Simulation summary

Fe2PtNi5 (Pmmm, orthorhombic); GGA-PBE; enthalpy of formation: -0.12 eV atom⁻¹
ZrSn3S8 (R-3m, rhombohedral), under uniaxial strain of -3% in the [0001] direction, other dimensions fixed; HSE06@PBE; calculated minimum direct band gap: 1.472 eV
Ga6AsSb5 (Cm, monoclinic); MACE-MPA-0 (machine-learned potential); mean atomic volume: 28.8 Å3/atom
Ge7Si (P3m1, trigonal), (0001)-plane biaxial strain: +2%; GGA-PBEsol; a-axis lattice constant: 4.069 angstrom; lattice parameter c: 12.97 angstrom; calculated density: 4.789 g/cm^3; mean nearest-neighbour distance: 2.454 angstrom; shortest center-to-vertex distance in the Si coordination polyhedron: 2.404 angstrom; first-shell Si bond distance (max.): 2.463 angstrom
HfNbN2 (P-6m2, hexagonal); GGA-PBEsol; density of states within about 0.2 eV of the Fermi energy: 0.339 states/eV per atom; ⟨v_F⟩: 4.702 10⁵ m/s
Cd2HgTe3 (I-4m2), -2.4% biaxial strain in the (001) plane; HSE06@PBE (remark: doubtful: the k-mesh, or the interpolation on it, may be too coarse); calculated bandgap: 0.91 eV
HfZr2SiO8 (P2/m, monoclinic), lattice fixed to that of HfZr2TiO8; rSCAN; m_e*: 0.89 m_0
Na5Cl3Br2 (Immm, orthorhombic); HSE06@PBE; calculated bandgap: 5.49 eV
ZnCd2Hg3S3Te3 (Cm, monoclinic); LDA; enthalpy of formation: -0.33 eV atom⁻¹
MgZnSiO4 (Imma, orthorhombic), under uniaxial strain of +2.4% in the [001] direction, other dimensions fixed; GGA-PBEsol; calculated bandgap: 2.95 eV
MgAl2ZrO6 (P4/mmm, tetragonal); r²SCAN; enthalpy of formation: -2.94 eV atom⁻¹
perovskite SrTaNO2; r²SCAN (remark: doubtful: it includes the strain energy of another functional's geometry); enthalpy of formation: -2.66 eV atom⁻¹